Simulation summary

compound & space group & functional & states at the Fermi level [per eV per atom] \\
\hline
ordered BaPd$_3$As$_{0.5}$P$_{0.5}$ & R$\bar{3}$m & r2SCAN meta-GGA & 0.50 \\